DFT results

MoTa2O6 (No. 12) by PBEsol → net magnetic moment μ 0.3 μB/atom
Ti5Co3Al2 (P4/mmm), (110) surface, 6.1 Å film by PBEsol → net magnetic moment μ 0.0 μB/atom
Bi2UY (No. 123) by r²SCAN → net magnetic moment μ 0.7 μB/atom
NiCo2W (No. 119), (100) surface, 7.1 Å thin film by vdW-DF-cx → net magnetic moment μ 0.4 μB/atom
ZrFe4Ge2 (P42/mnm) by r²SCAN → net magnetic moment μ 1.4 μB/atom
VCo (No. 221) by rev-vdW-DF2 → net magnetic moment μ 0.9 μB/atom
FePtCu (Imm2) by LDA (VWN) → net magnetic moment μ 1.1 μB/atom
Ba2VS4 (I4/mmm) by PBEsol → net magnetic moment μ 0.1 μB/atom
Ni3PdCo (No. 160), (11-20) surface, 6.3 Å thin film by r²SCAN → net magnetic moment μ 0.9 μB/atom
Hf3Si, (100) slab, thickness ≈ 11 Å, Mn substituted for the outermost Hf by HSE06 → net magnetic moment μ 0.2 μB/atom
Sr2CuCrO3S (P4/nmm), (100) surface, 9.7 Å film by r²SCAN+rVV10 → net magnetic moment μ 0.4 μB/atom
Al5CuPtCo (No. 99) by HSE06 → net magnetic moment μ 0.1 μB/atom
Al4Co5Cr (No. 123) by HSEsol → net magnetic moment μ 0.4 μB/atom
Cs2NiBr5 (I4mm), (100) surface, 15.0 Å film by vdW-DF-C09 → net magnetic moment μ 0.1 μB/atom
Co3Ni8 (C2/m), (100) surface, 7.5 Å film by r²SCAN → net magnetic moment μ 1.1 μB/atom
Rh7Ni2 (P-31m) by PBEsol → net magnetic moment μ 0.1 μB/atom
Co2Pt2Ni5 (C2/m), (001) surface, 10.8 Å film by HSE06 → net magnetic moment μ 1.1 μB/atom
Cu3CaSi2Ge2O12 (No. 12) by r²SCAN+rVV10 → net magnetic moment μ 0.1 μB/atom
FeMnBaAs2 (No. 119) by r²SCAN → net magnetic moment μ 1.4 μB/atom
VPt2S3Se3 (Cm), sheet, 1 layer by r²SCAN+D3(BJ) → net magnetic moment μ 0.1 μB/atom
Ir3Ca5S6O6 (No. 189) by PBEsol+SOC → net magnetic moment μ 0.1 μB/atom
ZrNiAl-type AlPdGd, (10-10) surface, 6.2 Å thin film by r²SCAN → net magnetic moment μ 2.5 μB/atom
Ni3V2 (No. 63), (100) surface, 12.6 Å thin film by r²SCAN+rVV10 → net magnetic moment μ 0.6 μB/atom
IrFeTi2 (No. 225), (110) surface, 4.3 Å thin film by r²SCAN (remark: doubtful) → net magnetic moment μ 0.1 μB/atom
Pt2NiZn (I4/mmm), (100) surface, 9.7 Å film by r²SCAN → net magnetic moment μ 0.3 μB/atom
PdEuP (No. 194), (11-20) surface, 6.2 Å thin film by HSE12 → net magnetic moment μ 2.2 μB/atom
CrGe2F6 (No. 2), nanosheet, 1L nanosheet by BEEF-vdW → net magnetic moment μ 0.4 μB/atom
TaCoBaO5 (No. 15) by vdW-DF-C09 → net magnetic moment μ 0.5 μB/atom
NiCo3Mn4 (No. 139), (100) surface, 4.0 Å thin film by HSE12 → net magnetic moment μ 2.9 μB/atom
Fe2VSc (No. 123), (110) surface, 6.2 Å thin film by PBEsol (remark: doubtful) → net magnetic moment μ 0.3 μB/atom
CeSF (P4/nmm), (001) surface, 13.8 Å film by HSE06 (remark: doubtful: the cells may be in different spin or electronic states, so their differences needn't come from the stated change) → net magnetic moment μ 0.3 μB/atom
InTbS2 (No. 12) by HSE06 → net magnetic moment μ 1.5 μB/atom